DFT results

zinc-blende MgSe [F-43m, No. 216]; WC; computed minimum vertical band gap 2.505 eV; vs experiment: band gap = 4.05 eV (zinc blende, 300 K)
Sc2B2O4SeS [Cm, No. 8]; hybrid DFT (HSE06); computed minimum vertical band gap 3.120 eV